According to r²SCAN+rVV10, a Ti monomer on bare InP(110) has a shortest distance to an P atom at the transition state of the lowest-barrier hop of 2.46 angstrom, a z_TS − z_top(clean) for the lowest-barrier hop of 0.00 angstrom, an atoms-in-molecules (AIM) charge at the saddle point of the minimum-barrier hop of 1.16 e and an adatom local spin magnetic moment, magnitude, by Hirshfeld analysis at the saddle of the minimum-barrier hop of 1.71 μB.